Simulation summary

According to MACE-MPA-0 (machine-learned potential), trigonal InPbIO6 (P312, No. 149) has a frequency of the lowest Γ-point optical mode (negative values denote imaginary frequencies) of 67.80 cm-1.
According to SevenNet-0 (machine-learned potential), tetragonal ZrNiPdSi2 (zirconium nickel palladium silicide) (I-4m2, No. 119) has a frequency of the lowest Γ-point optical mode (negative values denote imaginary frequencies) of 116.9 cm-1.
At the PET-OMat-S (machine-learned potential) level, cubic intermetallic Mo15Ru (Pm-3m, No. 221) shows a frequency of the lowest Γ-point optical mode (negative values denote imaginary frequencies) of 103.0 cm-1.
According to rVV10, triclinic C4H8N10O8 (P-1, No. 2) (at 3 gigapascals) has a frequency of the lowest Γ-point optical mode (negative values denote imaginary frequencies) of 61.41 cm-1.
At the r2SCAN level, cubic intermetallic CeNi2In (Fm-3m, No. 225) shows a frequency of the lowest Γ-point optical mode (negative values denote imaginary frequencies) of -71.62 cm-1.
According to PBEsol, tetragonal intermetallic Ta3PdPt2 (P4/mmm, No. 123) has a frequency of the lowest Γ-point optical mode (negative values denote imaginary frequencies) of 69.32 cm-1.
According to SevenNet-l3i5 (machine-learned potential), hexagonal intermetallic PuZn2 (P6/mmm, No. 191) (remark: doubtful: it relaxed to a cell whose proportions differ from the given one's by over 8%) has a frequency of the lowest Γ-point optical mode (negative values denote imaginary frequencies) of 73.70 cm-1.
According to SevenNet-l3i5 (machine-learned potential), rhombohedral MgSn3S2Se2 (R-3m, No. 166) has a frequency of the lowest Γ-point optical mode (negative values denote imaginary frequencies) of 22.88 cm-1.
According to PET-OMat-S (machine-learned potential), monoclinic intermetallic Fe3Ir5CoNi (Pm, No. 6) has a frequency of the lowest Γ-point optical mode (negative values denote imaginary frequencies) of 98.12 cm-1.
According to MACE-MPA-0 (machine-learned potential), a 2D sheet of AlSe (aluminum selenide) (under an in-plane biaxial strain of -2%) has a frequency of the lowest Γ-point optical mode (negative values denote imaginary frequencies) of 61.68 cm-1.
According to PBEsol, ScInAl2N4 (P4/mmm) has a frequency of the lowest Γ-point optical mode (negative values denote imaginary frequencies) of 74.48 cm-1.
At the PBEsol level, orthorhombic CuAlTe2 (copper aluminum telluride) (Pmn2_1, No. 31) shows a frequency of the lowest Γ-point optical mode (negative values denote imaginary frequencies) of 42.62 cm-1.